HSE06 gives a Co<sub>Hf</sub> center in hafnon (hafnium silicate) (charge +1, spin 3, about C1 symmetry) (remark: a lower, rearranged state exists; the ground state is unsure) a total spin-up minus spin-down population of the Co atoms of 3.24 electrons, a total spin-up minus spin-down population of the Hf atoms of -0.02 electrons, a total spin-up minus spin-down population of the O atoms of 2.79 electrons and a total spin-up minus spin-down population of the Si atoms of 0.00 electrons.